Calculated properties

When a short-circuited metal-insulator-metal stack (metal: Mo(110), insulator: wurtzite Al0.67Sc0.33N(0001)) (8 cation planes thick, ordered alloy with zigzag chains of the rarer cation, bcc Mo strained to fit the film, abrupt single-domain model, with Al in place of the metal of the electrode's first plane at its top interface, polarized toward the top interface) is calculated with LDA on r2SCAN+rVV10 geometries (remark: not checked against measurements; an electrode reconstructed), the out-of-plane electric field Ez inside the film (negative if antiparallel to P) is 1.4 MV/cm.
When a WSi2/ZrO2/WSi2 capacitor (polar Pca2_1 (001) film, (110) electrodes, short-circuited) (8 cation planes thick, tetragonal WSi2 strained to fit the film, abrupt single-domain model, polarization counted from cubic fluorite) is calculated with TASK on r2SCAN+rVV10 geometries (remark: not checked against measurements; the electrode is strained by up to 7.2%), the out-of-plane electric field Ez inside the film (negative if antiparallel to P) is 6.7 MV/cm.
When a shorted capacitor of polar (Pca21) Hf0.5Zr0.5O2 (001) between W(110) electrodes (8 cation planes thick, ordered alloy, bcc W strained to fit the film, abrupt single-domain model, polarization counted from cubic fluorite, with Mo in place of the metal of the electrode's first plane at its top interface, polarized away from the top interface) is calculated with r2SCAN+rVV10 (remark: not checked against measurements), the out-of-plane electric field Ez inside the film (negative if antiparallel to P) is 2.3 MV/cm.
We ran RPBE on r2SCAN+rVV10 geometries on a slab of hexagonal wurtzite ZnO(0001) in contact on both sides with the (0001) surface of short-circuited titanium electrodes (8 cation monolayers (ML), hcp Ti lattice-matched to the film by strain, one domain) (remark: not checked against measurements; an electrode reconstructed; an interface reacted; carriers spilled into the film in r2SCAN+rVV10, so barriers and fields reflect a pinned band edge, not the interface) and found that its out-of-plane electric field Ez inside the film (negative if antiparallel to P) is 3.2 MV/cm.
When the W/o-ZrO2/W stack in short circuit ((001)-oriented Pca2_1 film, (110)-oriented metal) (8 cation planes thick, bcc W strained to fit the film, abrupt single-domain model, polarization counted from cubic fluorite, with 1/2 O added for each outermost cation at its top interface, polarized away from the top interface) is calculated with PBEsol on r2SCAN+rVV10 geometries (remark: not checked against measurements), the out-of-plane electric field Ez inside the film (negative if antiparallel to P) is 2.1 MV/cm.
We ran RPBE on r2SCAN+rVV10 geometries on a Pca2_1 Hf0.5Zr0.5O2(111) ferroelectric capacitor with Ir(111) electrodes under short-circuit boundary conditions (6 cation planes thick, ordered alloy, fcc Ir strained to fit the film, abrupt single-domain model, polarization counted from cubic fluorite, with 1/2 O removed for each outermost cation at its top interface, polarized toward the top interface) (remark: not checked against measurements) and found that its out-of-plane electric field Ez inside the film (negative if antiparallel to P) is -0.5 MV/cm.
We ran RPBE on r2SCAN+rVV10 geometries on the Re/o-Hf0.5Zr0.5O2/Re stack in short circuit ((001)-oriented Pca2_1 film, (0001)-oriented metal) (8 cation monolayers, chemically ordered, hcp Re epitaxially strained to the ferroelectric, atomically sharp interfaces, monodomain, P referenced to the Fm-3m fluorite phase) (remark: not checked against measurements; the electrode is strained by up to 5.5%) and found that its out-of-plane electric field Ez inside the film (negative if antiparallel to P) is 5.0 MV/cm.
We ran RPBE on r2SCAN+rVV10 geometries on the Mo/o-Hf0.5Zr0.5O2/Mo stack in short circuit ((001)-oriented Pca2_1 film, (110)-oriented metal) (8 cation planes thick, ordered alloy, bcc Mo strained to fit the film, abrupt single-domain model, polarization counted from cubic fluorite, with Mo in place of all the outermost cations and 1 O added for each outermost cation at its top interface, polarized away from the top interface) (remark: not checked against measurements; sensitive to spin; the film became distorted at an interface) and found that its out-of-plane electric field Ez inside the film (negative if antiparallel to P) is -6.6 MV/cm.
We ran LDA on r2SCAN+rVV10 geometries on a short-circuited IrO2(100)/Hf0.5Zr0.5O2(001)/IrO2(100) capacitor with a polar Pca2_1 film and O-terminated electrodes (8 cation planes thick, ordered alloy, rutile IrO2 strained to fit the film, abrupt single-domain model, polarization counted from cubic fluorite, with 1 O added for each outermost cation at its top interface, polarized toward the top interface) (remark: not checked against measurements; carriers spilled into the film in r2SCAN+rVV10, so barriers and fields reflect a pinned band edge, not the interface) and found that its out-of-plane electric field Ez inside the film (negative if antiparallel to P) is 7.3 MV/cm.
When a shorted capacitor of polar (Pca21) Hf0.5Zr0.5O2 (001) between Ti-ended TiN(111) electrodes (8 cation planes thick, ordered alloy, rock-salt TiN strained to fit the film, abrupt single-domain model, polarization counted from cubic fluorite, with 1 O removed for each outermost cation at its top interface, polarized toward the top interface) is calculated with PBEsol on r2SCAN+rVV10 geometries (remark: not checked against measurements; a band edge is near the Fermi level in r2SCAN+rVV10, so carriers may spill into the film), the out-of-plane electric field Ez inside the film (negative if antiparallel to P) is -3.2 MV/cm.
We ran PBEsol on r2SCAN+rVV10 geometries on a TaC/Hf0.5Zr0.5O2/TaC capacitor (polar Pca2_1 (001) film, (110) electrodes, short-circuited) (cation-ordered monodomain film of 8 cation layers, rocksalt TaC electrodes strained to the film lattice, sharp interfaces, P relative to cubic fluorite) (remark: not checked against measurements) and found that its out-of-plane electric field Ez inside the film (negative if antiparallel to P) is -6.3 MV/cm.
When a tetragonal P4mm BaTiO3(001) ferroelectric capacitor with Al(001) electrodes under short-circuit boundary conditions (16 cation planes thick, ending in TiO2 below and BaO above, fcc Al strained to fit the film, started as one domain, polarized toward the top interface, polarity named as it started) is calculated with TASK on r2SCAN+rVV10 geometries (remark: not checked against measurements; the film split into two opposed domains, so its polarization and field are only means; an electrode reconstructed; carriers spilled into the film in r2SCAN+rVV10, so barriers and fields reflect a pinned band edge, not the interface; rough, as the potential in the film isn't linear), the out-of-plane electric field Ez inside the film (negative if antiparallel to P) is -1.3 MV/cm.